[r2SCAN+rVV10] AlGaSSe2 monolayer of the α-In2Se3 structure type, stacked Se-Al-S-Ga-Se upward from the bottom, the polar form is the one with its fourfold metal below, in a form that is polar, but stacked as AbBaC, on the polar form's lattice (remark: not checked against measurements; the polar form has no barrier to reversal): energy relative to the polar form = 1.85 meV per 5-atom cell